{"compound": "BaSb₂O₄", "space_group": "C2/m", "method": "r²SCAN+D3(BJ)", "remark": "doubtful: this method may have relaxed the cell to another structure than the given one", "mean electron effective mass [electron masses]": 1.26}
{"compound": "WPtNi", "space_group": "I4mm", "system": "(100) face, 4.1 Å thick layer", "method": "DFT (PBEsol)", "work function [eV]": 4.8}
{"compound": "Ag₄Ta₃NbO₁₂", "space_group": "Im3̄m", "method": "DFT (PBEsol)", "remark": "doubtful: the cell and its end members may not have kept one structure", "energy of mixing from AgTaO3 and AgNbO3 in the Pm-3m structure [meV/atom]": 0.282}
{"compound": "SrPd4Ag", "space_group": "F-43m", "system": "Ca substituting for Sr, 1 in 4", "method": "HSE06 hybrid DFT", "substitution energy [eV]": -0.3}
{"compound": "TaNbMoP₃", "space_group": "Amm2", "system": "Hf incorporated on the Nb sublattice, 1/5 substitution", "method": "r²SCAN+rVV10", "substitution energy [eV]": -0.3}
{"compound": "Ni₃AgSn₃", "space_group": "Cm", "system": "(010) face, 6.1 Å thick layer", "method": "HISS", "work function [eV]": 4.5}
{"compound": "Sn₃P₄", "space_group": "R3̄m", "system": "(112̄0) face, 4.1 Å thick layer", "method": "r2SCAN meta-GGA", "surface energy [J/m²]": 0.4}
{"compound": "MgRhPdZn", "space_group": "F4̄3m", "method": "r²SCAN+SOC", "volume [Å³ per atom]": 14}
{"compound": "andalusite (Al₂SiO₅)", "system": "Bi incorporated on the Si sublattice, 1/4 substitution", "method": "TASK", "net spin moment of the cell [μB]": 0.996, "largest spin moment on one atom [μB]": 0.213}
{"compound": "ordered GaP₀.₇₅As₀.₂₅", "space_group": "I4̄2m", "system": "Si incorporated on the As sublattice, 1/4 substitution", "experiment": "GaP0.75As0.25 (alloy, F-43m): band gap 2.12 eV (300 K, indirect, single-crystal epitaxial film, optical measurement)", "method": "r²SCAN+rVV10", "theoretical widest gap near the Fermi level [eV]": 1.447, "theoretical gap between filled and empty levels [eV]": 0.000}
{"compound": "zinc blende beryllium telluride", "system": "Co incorporated on the Be sublattice, 1/16 substitution", "method": "r2SCAN meta-GGA", "substitution energy [eV]": 1.1}
{"compound": "Ru₅Sn₇", "space_group": "I4mm", "system": "Bi incorporated on the Sn sublattice (site 3 of 3), 4.76% Bi-doped", "method": "r2SCAN meta-GGA", "lattice constant a [Å]": 8.604, "lattice constant c [Å]": 6.379, "mean distance from the doped site to its 5 nearest neighbours [Å]": 2.755, "change in volume per atom [%]": 0.549}